Simulation summary

1. cubic Ba6Sr2RhPd (Fm-3m, cubic): r2SCAN average Bader charge of Ba 0.84 e, average Bader charge of Sr -0.76 e, average Bader charge of Rh -1.90 e, average Bader charge of Pd -1.61 e